When Al5RhRu4 in P4/m is calculated with LDA (remark: doubtful: it includes the strain energy of another functional's geometry), the formation enthalpy is -0.74 eV atom⁻¹.

We ran rMS-RPBEl on Zr4IrCu in Cmmm and found that its formation enthalpy is -0.41 eV atom⁻¹.

We ran r2SCAN+D3(BJ) on SnMgAs2 in Pna2_1 and found that its formation enthalpy is -0.40 eV atom⁻¹.

We ran BLYP on BaInSiF in P4/nmm (remark: doubtful: it includes the strain energy of another functional's geometry) and found that its formation enthalpy is -1.56 eV atom⁻¹.

We ran WC on Pb2PtCaO6 in Cmmm (remark: doubtful: it includes the strain energy of another functional's geometry) and found that its formation enthalpy is -1.32 eV atom⁻¹.

We ran SOGGA on GaAlPt4Sc6 in C2/m and found that its formation enthalpy is -0.98 eV atom⁻¹.

When antiperovskite Mg3NAs in Pm-3m is calculated with LDA, the formation enthalpy is -0.89 eV atom⁻¹.

We ran BEEF-vdW on La4Sr3O9 in R3 and found that its formation enthalpy is -3.19 eV atom⁻¹.